Computed values

| compound | case | functional | remark | ⁶⁷Zn quadrupole coupling constant (C_Q) [MHz] |
|---|---|---|---|---|
| amorphous InGaZnO4 quenched at 270 K/ps | Zn atom (bonded to 4 O; 3.17 Å from the defect) at an O vacancy (charge 0; the missing O was bonded to 2 In and 2 Zn; nearest metals Zn at 1.7 Å, In at 1.9 Å, In at 2.1 Å, Zn at 2.6 Å and Zn at 3.2 Å) | LAK on r²SCAN geometries | such values missed their lab check; a learned potential made the glass | 32.9 |